{"compound": "H2 adsorbed on Cl-precovered Ru(0001) with 6.9 Cl atoms per nm²", "system": "1.02 nm² cell", "method": "r2SCAN+rVV10//rev-vdW-DF2", "remark": "the same calculation in rev-vdW-DF2 missed its lab check on clean surfaces; it may split as it lands; it binds differently on the clean surface", "change in adsorption energy relative to the clean surface (positive = weaker binding) [eV]": 0.64}
{"compound": "Mo(CH2CHCH2)Cp(CO)2 adsorbed on Mo(110) precovered with 11.4 H per nm²", "system": "1.75 nm² cell", "method": "RPBE//rev-vdW-DF2", "remark": "the same calculation in rev-vdW-DF2 missed its lab check on clean surfaces; an adsorbed state may be short-lived; it may split as it lands", "change in adsorption energy relative to the clean surface (positive = weaker binding) [eV]": 2.01}